First-principles data

PBEsol on r²SCAN geometries gives Ag migration by the interstitial mechanism in Nb (space group Im-3m) (remark: not checked against measurements) a solution energy at the highest saddle (against bulk Ag) of 4.56 eV.
PBEsol on r²SCAN geometries gives diffusion of interstitial chromium in TaN (space group P-62m) (remark: not checked against measurements; may not be converged with the cell's size; a lower path may be missing) a solution energy at the highest saddle (against bulk Cr) of 8.62 eV.
PBEsol on r²SCAN geometries gives Cr migration by the interstitial mechanism in W (space group Pm-3n) (remark: not checked against measurements) a solution energy at the highest saddle (against bulk Cr) of 6.38 eV.
optB86b-vdW on r²SCAN geometries gives diffusion of interstitial gold in TiB2 (space group P6/mmm) (remark: not checked against measurements; may not be converged with the cell's size) a solution energy at the highest saddle (against bulk Au) of 13.91 eV.